Simulation summary

Calculations on a (11-20)-oriented surface of Ti4C2SbP (space group P-6m2) (4.8 Å thick film) with r2SCAN yield an avg. NN distance rNN of 2.187 angstrom, a height difference between the highest and lowest nuclei in the film of 4.082 angstrom and a shortest nearest-neighbor distance of 1.993 angstrom.

With PET-OMat-S (machine-learned potential), we obtain for HfTi4N5 (space group Immm) a volume per atom of 10.1 Å³ per atom.

Calculations on K2CdGeS4 (space group I-42m) with PET-OMat-S (machine-learned potential) yield a volume per atom of 25.8 Å³ per atom.

Calculations on Bi substituting for Si in Sn3Si3N8 (space group P-6) (1 in 6) with mBJ (remark: doubtful) yield a net spin magnetisation per cell of 0.333 Bohr magnetons and a largest local spin magnetic moment μ_spin of 0.089 Bohr magnetons.

With vdW-DF-C09, we obtain for CsRb4Br5 (space group I4/mmm) (remark: doubtful: it includes the strain energy of another functional's geometry) an E_form of -2.15 eV/atom.

With r2SCAN+SOC, we obtain for a (001)-oriented surface of HfZr5In6 (space group Immm) (19.8 Å thick film) (remark: doubtful: it includes the strain energy of another functional's geometry) an E_surf of 1.30 J m⁻².

Calculations on a (010)-oriented surface of La3Al2Sn2 (space group Immm) (6.8 Å thick film) with HSE06 yield a calculated VBM–CBM gap of 0.00 eV.

Calculations on a (001)-oriented surface of Fe4Co (space group Fmmm) (9.9 Å thick film) with MACE-MPA-0 (machine-learned potential) yield an E_surf of 2.33 J m⁻².

Calculations on the (11-20) surface of AlBiS2 (space group R-3m) (8.7 Å film) with r2SCAN+SOC (remark: doubtful: it includes the strain energy of another functional's geometry) yield an E_surf of 0.50 J m⁻².

With SCAN+rVV10, we obtain for La2Lu2Co2Sn5 (space group Cm) a density of states N(E) averaged over approximately EF ± 0.4 eV of 0.623 states/eV per atom.

With PET-OMAD-S (machine-learned potential), we obtain for a (100)-oriented surface of ScTe2 (space group Immm) (11.7 Å thick film) an E_surf of 0.73 J m⁻².

With HISS, we obtain for a (10-11)-oriented surface of Cu2SnP2 (space group P-3m1) (5.9 Å thick film) a density of states N(E) averaged over approximately EF ± 0.2 eV of 0.419 states/eV per atom.

With ωB97X, we obtain for the V_Te× defect (site 3 of 7) in MgZn6Te7 (space group R3m) (supercell size: 42 atoms) a calculated largest energy gap near the Fermi level of 5.886 eV and a calculated occupied-unoccupied gap of 5.886 eV.

With HSE12, we obtain for Sc substituting for Pt (site 1 of 2) in D024 TiPt3 (space group P63/mmc) (1 in 24) a density of states N(E) averaged over approximately EF ± 0.4 eV of 0.246 states/eV per atom.

With r2SCAN, we obtain for a (010)-oriented surface of NbCo (space group Pnma) (5.9 Å thick film) a work function Φ of 4.50 eV.

Calculations on the V_Ni× defect (11-fold site) in TiNi5Si (space group P4/mmm) (supercell size: 28 atoms) with HSEsol yield a density of states N(E) averaged over approximately EF ± 0.4 eV of 0.262 states/eV per atom.

With SCAN0, we obtain for Sb2SnTeSe4 (space group P1) (remark: doubtful: it includes the strain energy of another functional's geometry) an enthalpy of mixing ΔH_mix from the P1 end members Sb2SnSe5 and Sb2SnTe5 of 8.825 meV atom⁻¹.

With r2SCAN, we obtain for HfZrSiGeO8 (space group I-4m2) an elastic stiffness constant C33 of 474.7 GPa, an elastic stiffness constant C44 of 101.0 GPa, an enthalpy of mixing ΔH_mix from the I-4m2 end members Hf2SiGeO8 and Zr2SiGeO8 of 1.116 meV atom⁻¹, a Poisson's ratio (Hill) of 0.303, a polycrystalline longitudinal sound velocity of 7.683 km s⁻¹ and a transverse sound velocity vt of the polycrystalline aggregate of 4.081 km s⁻¹.

With HSE06, we obtain for RhPt3Cu12 (space group P4/mmm) an E_form of -0.13 eV/atom.

Calculations on a (11-20)-oriented surface of Au2AgInSb (space group P3m1) (8.6 Å thick film) with r2SCAN+SOC yield a density of states N(E) averaged over approximately EF ± 0.2 eV of 0.301 states/eV per atom.

Calculations on Ta4Co7Ag (space group R-3m) with PBEsol+DMFT yield a largest long-lived d-shell local moment in the paramagnetic state of 0.312 Bohr magnetons and a largest instantaneous d-shell magnetic moment of 1.508 Bohr magnetons.

Calculations on AgGaP2Se5S (space group P1) with rev-vdW-DF2 yield an E_form of -0.22 eV/atom.

Calculations on the V_N× defect (site 3 of 7) in Sc4InAl2N7 (space group Cm) (42-atom supercell, elemental reference states) with HSE06 yield an energy of formation of 4.30 eV.

With PBEsol, we obtain for the Ir_Pt defect in CaYPt2 (space group Fm-3m) (1 out of 16) a substitution energy E_sub of 1.14 eV.